With r2SCAN, we obtain for Ni₅Ir₁₀Au₃ (space group P3̄m1) a shear modulus of 109 GPa and a Young's modulus of 285 GPa.